First-principles data

Compound	Space group	System	Functional	Remark	CBM effective mass [m₀]
ordered In0.75Ga0.25Se0.5S0.5	P3m1, no. 156	(0001) in-plane biaxial strain of +3%, no out-of-plane cell relaxation	LDA	doubtful: the gap is so narrow that the bands may be inverted	0.28
rock-salt RbBr	-	-	r²SCAN	-	0.39
BaPbTi2O6	P4mm	-	PBEsol+U	doubtful	0.85
Bi1 Br1 O1	P4/nmm, no. 129	cell parameters taken from BiOCl	LDA	-	0.56
ilmenite NiTiO3	-	-1.2% uniaxial deformation along [1-100]	GGA-PBE	doubtful	2.46
Al1 Cd1 In1 O4	Imma, no. 74	-	LDA	-	0.20
LuAg2GaO4	P1	-	r²SCAN	-	0.41
ordered W0.25Mo0.75S0.75Te1.25	Pm, no. 6	under biaxial strain of -1.6% in the (001) plane	r²SCAN	doubtful	0.55
ordered GaP0.25As0.5Sb0.25	I-42m, no. 121	-	GGA-PBEsol	-	0.04
ordered CdS0.2Se0.4Te0.4	Imm2, no. 44	-	r²SCAN	-	0.10
ordered Ba0.5Ca0.5SnO3	P4/mmm, no. 123	-	GGA-PBEsol	-	0.20
Ag5FI4	I4/mmm	-	GFN1-xTB (tight binding)	-	0.59
ordered In0.5Al0.5P	P-4m2, no. 115	-	revTPSS	-	0.32
ordered ScGa0.5Al0.5O3	P-6m2, no. 187	-0.75% uniaxial deformation along [1-100]	r²SCAN	-	0.58
Bi1 O6 Sn2 Ta1	R-3, no. 148	cell parameters taken from Pb2BiTaO6	LDA	doubtful	1.00
Li6SbBi	R-3m	+0.5% biaxial strain in the (0001) plane	r²SCAN	-	0.35